Task: estimate the r2SCAN meta-GGA result for NbMnFeSn (space group #216).
Answer: Fermi-level DOS projected onto Nb 4d orbitals (per eV per Nb atom) 0.36, Fermi-level DOS projected onto Mn 3d orbitals (per eV per Mn atom) 0.48, Fermi-level DOS projected onto Fe 3d orbitals (per eV per Fe atom) 0.47, Fermi-level DOS projected onto Sn 5s orbitals (per eV per Sn atom) 0.008 and Fermi-level DOS projected onto Sn 5p orbitals (per eV per Sn atom) 0.084

Task: estimate the r2SCAN meta-GGA result for TiNb$_{14}$Pt (space group #65).
Answer: Fermi-level DOS projected onto Ti 3d orbitals (per eV per Ti atom) 1.62, Fermi-level DOS projected onto Nb 4d orbitals (per eV per Nb atom) 0.97 and Fermi-level DOS projected onto Pt 5d orbitals (per eV per Pt atom) 0.26